vdW-DF-C09 run on tetragonal Y2NiAl4Si2 (yttrium nickel aluminum silicide) in #139, neutral antisite Ni on the Si sublattice, simulation box of 36 atoms finished: electronic DOS in a window of about ±0.4 eV centered on the Fermi energy = 0.363 states/eV per atom
vdW-DF3-opt1 run on Ti3TaC2 in P63/mmc, F substituting for C, 1 in 16 finished: electronic DOS in a window of about ±0.4 eV centered on the Fermi energy = 0.635 states/eV per atom
DFT (LDA) run on tetragonal MgLaAgSi2 (magnesium lanthanum silver silicide) in #119, neutral antisite Ag on the La sublattice, simulation box of 25 atoms finished: electronic DOS in a window of about ±0.4 eV centered on the Fermi energy = 0.342 states/eV per atom
DFT-r2SCAN run on trigonal intermetallic YPtPdIn in #164 finished: electronic DOS in a window of about ±0.4 eV centered on the Fermi energy = 0.501 states/eV per atom
DFT-r2SCAN run on cubic trisilver arsenate in #218, Zn substitutional on Ag, 1 in every 12 substituted finished: electronic DOS in a window of about ±0.4 eV centered on the Fermi energy = 0.052 states/eV per atom
DFT-PBEsol run on rhombohedral TiBi2FeO6 (titanium bismuth iron oxide) in #146, neutral missing Bi atom (site 2 of 2), simulation box of 30 atoms finished: electronic DOS in a window of about ±0.4 eV centered on the Fermi energy = 0.124 states/eV per atom, spin polarisation near the Fermi level = -47.24 %, M_tot per cell = 15 μB, largest atomic spin magnetic moment = 3.856 μB
DFT-PBEsol run on In5AsSb4 in C2/m finished: electronic DOS in a window of about ±0.4 eV centered on the Fermi energy = 0.561 states/eV per atom
DFT-PBEsol run on orthorhombic RuIrO4 (ruthenium iridium oxide) in #65, Cl substitutional on O (next to 2 Ir and 1 Ru), 1 in every 16 substituted finished: electronic DOS in a window of about ±0.4 eV centered on the Fermi energy = 0.513 states/eV per atom